First-principles data

At the PBE level, the rhombohedral ordered In0.5Al0.5Sb (11-20) surface [R3m] (film 6.8 angstroms in thickness) shows an ionization energy of 4.77 eV.

At the PET-OMat-S (machine-learned potential) level, the rhombohedral Bi8PdPt3 (0001) surface [R-3] (film 7.8 angstroms in thickness) shows a surface energy of 0.60 J/m2.

According to PBE, orthorhombic PdHfSi [Pnma] has a formation energy of -0.94 eV/atom.

According to vdW-DF2, the (100) surface of rutile VO2 [P42/mnm] (11.3 Å film) has a net magnetic moment of 0.33 μB/atom.